DFT results

According to rev-vdW-DF2, CH₃C(CH₂)NH₂ on the (0001) surface of cobalt has a d(C_ads–Co_surf), shortest of 1.99 Å, a d(N_ads–Co_surf), shortest of 2.06 Å, a d(C–H) in the adsorbate of 1.14 Å, a longest intra-adsorbate C-C bond length of 1.51 Å and a d(C–N) in the adsorbate of 1.47 Å.

According to rev-vdW-DF2, star-C4 adsorbed on Al/Co-terminated CoAl(110) (star-C4: three bare carbon atoms around a fourth) (remark: the program warned about an electronic state) has a d(C_ads–Co_surf), shortest of 1.83 Å, a d(C_ads–Al_surf), shortest of 2.05 Å and a C-C bond length of the adsorbed species of 1.48 Å.

According to rev-vdW-DF2, AlMe3 adsorbed on bare CoSi2(111), ending in a Si-Co-Si trilayer (molecular adsorption, coverage 0.91 nm⁻²) (remark: at best metastable, as a reacted form is lower in r2SCAN+rVV10) has a length of the shortest adsorbate-to-surface C-Co bond of 2.16 Å.

According to rev-vdW-DF2, the CH₂N adsorbate on the Co/Si-terminated CoSi(100) facet has a d(C_ads–Co_surf), shortest of 2.04 Å, a d(N_ads–Si_surf), shortest of 1.84 Å, a d(N_ads–Co_surf), shortest of 1.94 Å, a d(C–H) in the adsorbate of 1.09 Å and a d(C–N) in the adsorbate of 1.38 Å.